Q: What does PBEsol give for AgCrTiS4 (P2/m) (on the lattice of AgCrHfS4)?
A: The largest local magnetic moment (spin contribution) is 2.751 μB.

Task: estimate the PBE+U result for Gd3CoAu (C2/m).
Answer: largest local magnetic moment (spin contribution) 7.090 μB

Q: What does r2SCAN give for TiBiSc2O6 (R3) (on the lattice of TiBiFe2O6)?
A: The largest local magnetic moment (spin contribution) is 0.471 μB.

Task: estimate the HSE06 result for BaSrMn2O6 (P-6m2) (spins ferromagnetic).
Answer: largest local magnetic moment (spin contribution) 2.920 μB